Computed values

| Crystal | Symmetry | Case | Method | Remark | Result |
|---|---|---|---|---|---|
| ordered Ga0.5Al0.5P0.75As0.25 | Pm | biaxially strained by +3.6% in the (100) plane | PBE+D3(BJ) | - | conduction-band effective mass 0.10 m_e |
| ordered CdS0.5Se0.5 | P-4m2 | - | r2SCAN | - | calculated bandgap 1.22 eV |
| Ga4SbAs3 | P-43m | - | PBEsol | - | empirically estimated Vickers hardness 5.506 GPa; polycrystalline P-wave velocity 4.597 km/s; speed of sound (shear waves, polycrystal) 2.617 km/s; Debye temperature from elastic wave velocities 298.7 K |
| AgIn2Sr | P4/mmm | - | PBEsol | without LO-TO splitting | highest optical phonon frequency at Γ 136 1/cm |